We ran r2SCAN+rVV10//rev-vdW-DF2 on cyclo[CCCH2CH2CCCH2CH]* + * → cyclo[CCCH2CHCCCHCH2]* + H* over Rh(211) (remark: the same calculation in rev-vdW-DF2 missed its lab check; the slab's lower magnetic state isn't used) and found that its activation barrier relative to the adsorbed reactant is 0.69 eV. When the reaction Ru(EtCp)(dmpd)* → Ru(dmpd)* + (EtCp)* on Ru(0001) precovered with 0.6 (EtCp) per nm² (1.59 nm² cell, dmpd: 2,4-dimethylpentadienyl) is calculated with RPBE//rev-vdW-DF2 (remark: DFT didn't follow the whole path; the saddle is mainly another motion than the bond's breaking; the reactant is unbound in this method, so this means little), the activation barrier relative to the adsorbed reactant is 1.62 eV. We ran rev-vdW-DF2 on the reaction CHCHCHCH(CH)O* → CHCHCHCH(C)O* + H* on Mo(111) (remark: this method missed its lab check) and found that its activation barrier relative to the adsorbed reactant is 0.22 eV.